{"formula": "decomposition of adsorbed C2H2 to adsorbed CHC and adsorbed H on aluminum-terminated θ-CuAl2(001) with 13.7 preadsorbed oxygen atoms per square nanometer", "case": "1.46 nm² of surface per periodic cell", "xc": "harmonic transition-state theory on optB88-vdW//rev-vdW-DF2", "remark": "the same calculation in rev-vdW-DF2 missed its lab check on clean surfaces' barriers; the surface itself rearranges; the layer rearranges into a lower form than its reference; an adsorbed state may be short-lived; the layer has a lower arrangement that the search missed; counts from the reactant's rearranged layer; may include a further rebuilding of the surface", "log10 of the forward rate constant in s⁻¹ (200 °C)": -7.0, "log10 of the forward rate constant in s⁻¹ (300 °C)": -3.4, "log10 of the forward rate constant in s⁻¹ (400 °C)": -0.8}
{"formula": "HF* dissociation to F* and H* on the Ni/Si-terminated NiSi(111) surface", "xc": "harmonic transition-state theory on RPBE//rev-vdW-DF2", "log10 of the forward rate constant in s⁻¹ (200 °C)": 8.5, "log10 of the forward rate constant in s⁻¹ (300 °C)": 8.9, "log10 of the forward rate constant in s⁻¹ (400 °C)": 9.2, "log10 of the backward rate constant in s⁻¹ (300 °C, per site at unit coverages)": -7.4, "log10 of the reaction probability per collision from the gas (300 °C)": -4.6}
{"formula": "conversion of adsorbed Ti(NH)Br and adsorbed hydrogen into adsorbed Ti(NH) and adsorbed HBr on N/Ti-terminated TiN(100)", "xc": "harmonic transition-state theory on RPBE//rev-vdW-DF2", "remark": "freeing the products takes more than this barrier; only an estimate, as no saddle converged; a reactant or product has no intact minimum", "log10 of the forward rate constant in s⁻¹ (200 °C, per site at unit coverages)": -14.1, "log10 of the forward rate constant in s⁻¹ (300 °C, per site at unit coverages)": -9.2, "log10 of the forward rate constant in s⁻¹ (400 °C, per site at unit coverages)": -5.7}
{"formula": "CH2CC(O)CCHCHC* → CHCC(O)CCHCHC* + H* on Ir(111)", "xc": "harmonic transition-state theory on RPBE//rev-vdW-DF2", "log10 of the forward rate constant in s⁻¹ (200 °C)": 8.4, "log10 of the forward rate constant in s⁻¹ (300 °C)": 9.2, "log10 of the forward rate constant in s⁻¹ (400 °C)": 9.8, "log10 of the backward rate constant in s⁻¹ (300 °C, per site at unit coverages)": 7.2}
{"formula": "CH3C(O)NCH2* → CH3C(O)NCH* + H* on Ru(0001)", "xc": "harmonic transition-state theory on optB88-vdW//rev-vdW-DF2", "remark": "the same calculation in rev-vdW-DF2 missed its lab check on barriers", "log10 of the forward rate constant in s⁻¹ (200 °C)": 8.2, "log10 of the forward rate constant in s⁻¹ (300 °C)": 9.1, "log10 of the forward rate constant in s⁻¹ (400 °C)": 9.7, "log10 of the backward rate constant in s⁻¹ (300 °C, per site at unit coverages)": 8.5, "log10 of the reaction probability per collision from the gas (300 °C)": 0.0}
{"formula": "CH3OH(ads) → CH2OH(ads) + H(ads) on Si-terminated NbSi2(10-12)", "xc": "harmonic transition-state theory on rev-vdW-DF2", "remark": "this method missed its lab check on barriers", "log10 of the forward rate constant in s⁻¹ (200 °C)": 0.7, "log10 of the forward rate constant in s⁻¹ (300 °C)": 2.7, "log10 of the forward rate constant in s⁻¹ (400 °C)": 4.2, "log10 of the backward rate constant in s⁻¹ (300 °C, per site at unit coverages)": -0.2, "log10 of the reaction probability per collision from the gas (300 °C)": -8.6}
{"formula": "the reaction Si2H6* → SiH3SiH2* + H* on Mo(111)", "xc": "harmonic transition-state theory on RPBE//rev-vdW-DF2", "remark": "it probably has a faster way to split", "log10 of the forward rate constant in s⁻¹ (200 °C)": 12.5, "log10 of the forward rate constant in s⁻¹ (300 °C)": 12.6, "log10 of the forward rate constant in s⁻¹ (400 °C)": 12.7, "log10 of the backward rate constant in s⁻¹ (300 °C, per site at unit coverages)": -1.8, "log10 of the reaction probability per collision from the gas (300 °C)": 0.0}
{"formula": "splitting of Al(CH3)2F* into Al(CH3)F* and CH3* on the RuAl(100) surface with aluminum as the outermost layer", "xc": "harmonic transition-state theory on rev-vdW-DF2", "remark": "this method missed its lab check on barriers; the saddle has no imaginary mode on a rigid slab", "log10 of the forward rate constant in s⁻¹ (200 °C)": 5.2, "log10 of the forward rate constant in s⁻¹ (300 °C)": 6.5, "log10 of the forward rate constant in s⁻¹ (400 °C)": 7.4, "log10 of the backward rate constant in s⁻¹ (300 °C, per site at unit coverages)": 9.3, "log10 of the reaction probability per collision from the gas (300 °C)": 0.0}
{"formula": "MoSi2(10-11) surface reaction SiHBr2* → SiBr2* + H* (hexagonal crystal structure, Si-terminated slab)", "xc": "harmonic transition-state theory on RPBE//rev-vdW-DF2", "remark": "the surface itself rearranges; no saddle, as the path falls straight to the products", "log10 of the forward rate constant in s⁻¹ (200 °C)": 13.0, "log10 of the forward rate constant in s⁻¹ (300 °C)": 13.1, "log10 of the forward rate constant in s⁻¹ (400 °C)": 13.1}
{"formula": "reaction AlH2(Me-amd)* → AlH(Me-amd)* + H* on Rh(111)", "case": "Me-amd: N,N'-dimethylacetamidinate", "xc": "harmonic transition-state theory on optB88-vdW//rev-vdW-DF2", "remark": "the same calculation in rev-vdW-DF2 missed its lab check on barriers; a bond is so stretched that an adsorbate may be little more than its pieces; the path may not begin at the reactant's pose; no saddle was found on the path", "log10 of the forward rate constant in s⁻¹ (200 °C)": 13.0, "log10 of the forward rate constant in s⁻¹ (300 °C)": 13.1, "log10 of the forward rate constant in s⁻¹ (400 °C)": 13.1}
{"formula": "the reaction CH2C(O)CHCCH* → CH2C(O)CHCC* + H* on Sc/Si-terminated ScSi(010) (axes c < a < b)", "xc": "harmonic transition-state theory on optB88-vdW//rev-vdW-DF2", "remark": "the same calculation in rev-vdW-DF2 missed its lab check on barriers", "log10 of the forward rate constant in s⁻¹ (200 °C)": 4.3, "log10 of the forward rate constant in s⁻¹ (300 °C)": 5.9, "log10 of the forward rate constant in s⁻¹ (400 °C)": 7.1, "log10 of the backward rate constant in s⁻¹ (300 °C, per site at unit coverages)": 5.7}
{"formula": "SiF2I2* dissociation to SiF2I* + I* on the CoSi(100) surface exposing both Co and Si", "xc": "harmonic transition-state theory on rev-vdW-DF2", "remark": "this method missed its lab check on barriers", "log10 of the forward rate constant in s⁻¹ (200 °C)": 11.7, "log10 of the forward rate constant in s⁻¹ (300 °C)": 11.9, "log10 of the forward rate constant in s⁻¹ (400 °C)": 12.0, "log10 of the backward rate constant in s⁻¹ (300 °C, per site at unit coverages)": -2.0, "log10 of the reaction probability per collision from the gas (300 °C)": 0.0}